| crystal | symmetry | method | mean imaginary part of the interband dielectric function from 800 to 2500 nm |
|---|---|---|---|
| Ti2CuSn | P4/mmm, No. 123 | r2SCAN | 32 |
| MgAg2In | P63/mmc, No. 194 | r2SCAN | 13 |
| LaAu4Al8Ge | I4/mmm, No. 139 | r2SCAN | 29 |
| Zr4Ni2Ga5 | P2/m, No. 10 | r2SCAN | 36 |
| ZrCrP | I4/mmm, No. 139 | r2SCAN | 28 |
| LaY2Ru2 | P4/mbm, No. 127 | r2SCAN | 44 |
| MgRh6Sb4 | P-6m2, No. 187 | r2SCAN | 28 |
| Y6Ge2As3Se | C2/m, No. 12 | r2SCAN | 15 |
| YNbGe | P4/nmm, No. 129 | r2SCAN | 16 |
| V3ZnN | Cmcm, No. 63 | r2SCAN | 48 |
| La2Pd3PtP4 | P-4m2 | r2SCAN | 32 |
| Zr3NiRh2Al3 | P-62m, No. 189 | r2SCAN | 31 |
| Ba3Ga2Al3 | Cmcm, No. 63 | r2SCAN | 21 |
| Sc4AgZnAl2 | R-3m, No. 166 | r2SCAN | 22 |
| Ba2CuSb3 | Fmmm, No. 69 | r2SCAN+rVV10 | 15 |
| CaLa2InN | P4/mmm, No. 123 | r2SCAN+rVV10 | 17 |